| Compound | Space group | System | Theory | Remark | Result |
|---|---|---|---|---|---|
| InPd4Cu | Cmmm, No. 65 | - | vdW-DF-cx | - | average DOS within approximately ±0.2 eV of the Fermi level 0.387 states/eV per atom |
| Ni4IrCu2 | C2/m | - | WC | - | average DOS within approximately ±0.2 eV of the Fermi level 1.418 states/eV per atom |
| NiCoYAs2 | P4/nmm, No. 129 | - | r²SCAN | - | average DOS within approximately ±0.2 eV of the Fermi level 0.452 states/eV per atom |
| CoMn | P4/mmm, No. 123 | - | rSCAN | not the ground state | average DOS within approximately ±0.2 eV of the Fermi level 0.785 states/eV per atom; average vF 3.707 10⁵ m/s; spin polarization near EF -52.66 %; maximum site-projected spin moment 3.336 μB |
| SnMo2Se6 | Cm, No. 8 | -1.6% biaxial strain in the (001) plane | r2SCAN+D3(BJ) | - | average DOS within approximately ±0.2 eV of the Fermi level 0.291 states/eV per atom; E(ε) − E(0) 3.657 meV per atom; average of the two in-plane principal stresses (tension taken as positive) -1.569 GPa |
| Co4Zr3Ti | Pmmm, No. 47 | - | BEEF-vdW | - | average DOS within approximately ±0.2 eV of the Fermi level 1.132 states/eV per atom |
| In2Zn2Au2Sc3 | Cm, No. 8 | - | vdW-DF3-opt2 | - | average DOS within approximately ±0.2 eV of the Fermi level 0.669 states/eV per atom |
| CuNiY | Pmma, No. 51 | - | LDA | - | average DOS within approximately ±0.2 eV of the Fermi level 0.631 states/eV per atom |
| CuGa2AlO5 | P3m1 | - | BEEF-vdW | doubtful: it relaxed to a cell whose proportions differ from the given one's by over 8% | average DOS within approximately ±0.2 eV of the Fermi level 0.444 states/eV per atom |
| Al5Pt3Ti | Imm2, No. 44 | +2% uniaxial strain along [100] | GGA-PBEsol | - | average DOS within approximately ±0.2 eV of the Fermi level 0.572 states/eV per atom; E(ε) − E(0) 3.048 meV per atom; stress along the uniaxial loading direction (positive for tension) 3.059 GPa |
| Ag2Te3 | R-3m, No. 166 | - | rVV10 | - | average DOS within approximately ±0.2 eV of the Fermi level 0.610 states/eV per atom |
| AsS2 | P63/mmc | - | MS0 | - | average DOS within approximately ±0.2 eV of the Fermi level 0.550 states/eV per atom |